Calculated properties

Q: What does transition-state theory on optB88-vdW//r2SCAN+rVV10 give for the reaction [CH3O3S]* + Ru(EtCp)2 → EtCp* + [CH3O3S]Ru(EtCp) (Ru(EtCp)2 = bis(ethylcyclopentadienyl)ruthenium) at a full inhibitor layer of methanesulfonic acid (bound by MeSO3H + OH* → CH3SO3* + H2O; 3.4 per nm²), less one molecule per cell, on amorphous SiO2 with 4.1 OH per nm² (1.45 nm² cell, gas at 10 Pa) (remark: not checked against measurements; from a constrained structure, not a true saddle; one patch of a glass that a learned potential made; the constraint may raise the top; the slab has a lower form; with estimated vibrations)?
A: The log10 of the net rate per site in s⁻¹, ignoring competing reactions (150 °C) is -34.3, the log10 of the net rate per site in s⁻¹, ignoring competing reactions (250 °C) is -28.3 and the log10 of the net rate per site in s⁻¹, ignoring competing reactions (350 °C) is -24.3.

Task: estimate the transition-state theory on HSE06-D3(BJ)//r2SCAN+rVV10 result for the reaction [CH3O3S]* + Mo(CO)6 → [CH3O3S]Mo(CO)5* + CO at a full inhibitor layer of methanesulfonic acid (bound by MeSO3H + NH2* → CH3SO3* + NH3; 3.4 per nm²) on amorphous Si₃N₄ with surface densities of 4.3 NH₂ and 4.3 NH per nm² (1.16 nm² supercell, gas pressure 10 Pa) (remark: not checked against measurements; its edge-sharing tetrahedra may be unusually reactive; one patch of a glass that a learned potential made; the slab has a lower form; with estimated vibrations).
Answer: log10 of the net rate per site in s⁻¹, ignoring competing reactions (150 °C) -8.1, log10 of the net rate per site in s⁻¹, ignoring competing reactions (250 °C) -6.5 and log10 of the net rate per site in s⁻¹, ignoring competing reactions (350 °C) -5.4

Q: What does transition-state theory on optB88-vdW//r2SCAN+rVV10 give for the reaction Hf(NEtMe)4 → C12H31HfN4* + H* (by C-H scission; Hf(NEtMe)4 = tetrakis(ethylmethylamido)hafnium) at a full inhibitor layer of pyridine (bound by pyridine → pyridine*; 2.5 per nm²), less one molecule per cell, on clean ruthenium (0001) surface (1.57 nm² supercell, gas pressure 10 Pa) (remark: not checked against measurements; assumes that the H is carried off; with estimated vibrations)?
A: The log10 of the net rate per site in s⁻¹, ignoring competing reactions (150 °C) is 0.4, the log10 of the net rate per site in s⁻¹, ignoring competing reactions (250 °C) is -0.9 and the log10 of the net rate per site in s⁻¹, ignoring competing reactions (350 °C) is -1.8.

Task: estimate the transition-state theory on r2SCAN+rVV10 result for the reaction C3H7O* + H2 → iPrOH + H* at a full inhibitor layer of isopropanol (bound by iPrOH + OH* → C3H7O* + H2O; 3.6 per nm²) on amorphous Al₂O₃ with 7.2 OH/nm² (1.11 nm² supercell, gas pressure 10 Pa) (remark: this method missed its lab check on layers' densities and losses; one patch of a glass that a learned potential made; the slab has a lower form).
Answer: log10 of the net rate per site in s⁻¹, ignoring competing reactions (150 °C) -21.4, log10 of the net rate per site in s⁻¹, ignoring competing reactions (250 °C) -15.8, log10 of the net rate per site in s⁻¹, ignoring competing reactions (350 °C) -12.1 and log10 of the net rate per site in s⁻¹, ignoring competing reactions (450 °C) -9.4